DFT results

formula & space group & method & energy of formation [eV/atom] \\
\hline
HgPtCl$_{6}$ & C2/m, #12 & rVV10 & -0.65 \\
Fe5Ge3 & Im-3m & GGA-PBEsol & -0.13 \\
Sc6SbSe5 & C2/m & GGA-PBEsol & -1.56 \\
Mo3WTe8 & Pm & HSE06+D3(BJ) & -0.27 \\